Simulation summary

Within PBEsol at r2SCAN's lattice, the Ba_Hf-S_O complex in baddeleyite-type HfO₂ (charge state +2, 3-fold coordinated O site, C1 symmetry) is found to have an average distance between the defect S atom and 2 neighboring O atoms of 1.664 Å.